Simulation summary

Crystal	Case	Method	Remark	Point-defect segregation energy from bulk TiSi2 (negative if exothermic) [eV]
diffusion of the interstitial O along the (113) twin boundary in C54 TiSi2	lattice parameters labelled so that a < b < c	RPBE	not checked against measurements	-1.97